Simulation summary

alpha-Al2O3 [R-3c], Cl on the O site neighboring Ge on the Al site (Cl_O–Ge_Al); PBE0; transition level ε(2+/0) measured from the VBM 5.09 eV; transition level ε(0/−) measured from the VBM 7.39 eV; transition level ε(−/2−) measured from the VBM 7.94 eV
ordered Mg0.4Cd0.6Se(100) [I-4m2], terminated by Mg2Cd3Se5 over Mg2Cd3Se5; r2SCAN+rVV10; surface energy per unit area 0.54 J/m2
Ba3P6O6N8 [P-3], N vacancy defect (Vac_N), site 6g at 0.02 0.33 0.4, in equilibrium with the phases into which the crystal would decompose; r2SCAN with HSE06 band edges (remark: further charges may be stable); energy of defect formation with the Fermi level at the gap centre 2.38 eV
GaMo4Te4Se4 [F-43m], (311) surface, ending in TeSe over Ga, from the bulk band edges; r²SCAN; ionisation energy 5.19 eV